First-principles data

r2SCAN+rVV10 predicts that RbTlCuBr6 (No. 1) has an electron effective mass at 3° from the b axis of 6.8 m₀ and an electron effective mass at 4° from the c axis of 31 m₀.
r2SCAN meta-GGA gives Na3Sc2RhO6 (No. 12) an effective mass of electrons at an angle of 8° to [101] of 2.6 m₀, an electron mass parallel to the b-axis of 5.7 m₀ and an effective mass of electrons at an angle of 5° to [10−1] of 5.9 m₀.
r2SCAN+rVV10 predicts that C8H7BF4O2Si (No. 2) has an electron effective mass m_e* at 10° from a of 9.6 m₀ and an effective mass of electrons at an angle of 18° to [1−1−1] of 24 m₀.
r2SCAN+rVV10 gives CsRbSnCl4 (No. 107) a m_e* in the ab plane of 0.25 m₀ and a c-axis electron effective mass of 5.7 m₀.
r2SCAN meta-GGA gives LaNb3O9 (P21/m) an electron mass parallel to the b-axis of 0.59 m₀, an electron effective mass at 7° from the c axis of 1.5 m₀ and a m_n* at 7° to the bc-plane normal of 4.1 m₀.
r2SCAN meta-GGA gives Ag2AlAsS4 (No. 1) an electron effective mass at 19° from the c axis of 0.65 m₀, an effective mass of electrons at an angle of 14° to [1−10] of 1.6 m₀ and an effective mass of electrons at an angle of 2° to [11−1] of 2.1 m₀.
r2SCAN+U gives Fe2GeO4 (No. 88) a m_e* in the ab plane of 0.38 m₀ and a c-axis electron effective mass of 0.38 m₀.
r2SCAN+rVV10 predicts that Ba4AgGaS6 (No. 14) has an effective electron mass in the a direction of 0.32 m₀, an electron mass parallel to the b-axis of 0.64 m₀ and an electron effective mass perpendicular to the ab plane of 1.1 m₀.
r2SCAN+rVV10 predicts that C9H14N2O2 (No. 2) has an electron effective mass m_e* at 2° from a of 5.8 m₀.
r2SCAN meta-GGA gives Na4Sc3AlO8 (No. 166) a m_e* in the ab plane of 0.70 m₀ and a c-axis electron effective mass of 2.0 m₀.
r2SCAN+rVV10 gives KBeCl3 (C2/m) an electron effective mass m_e* at 6° from a of 0.43 m₀, a m_e* (6° from c*) of 0.44 m₀ and an electron mass parallel to the b-axis of 0.45 m₀.
r2SCAN+rVV10 predicts that K3PmY2Te6 (No. 12) has an electron mass parallel to the b-axis of 0.43 m₀, an effective electron mass in the a direction of 0.43 m₀ and an electron effective mass perpendicular to the ab plane of 0.74 m₀.
r2SCAN+rVV10 predicts that K3Nd3P4S16 (No. 15) has an electron effective mass along [101] of 2.4 m₀, an effective mass of electrons at an angle of 6° to [10−1] of 5.2 m₀ and an electron mass parallel to the b-axis of 7.0 m₀.
r2SCAN meta-GGA gives KLi3Pa2S6 (No. 12) an electron mass parallel to the b-axis of 11 m₀ and an effective electron mass in the a direction of 16 m₀.
r2SCAN+U gives MgTiW(PO4)3 (No. 9) a m_n* at 2° to the bc-plane normal of 3.4 m₀ and an electron mass parallel to the b-axis of 30 m₀.
r2SCAN meta-GGA predicts that Cs2HfMo3O12 (C2/c) has a c-axis electron effective mass of 0.92 m₀ and an electron mass parallel to the b-axis of 5.4 m₀.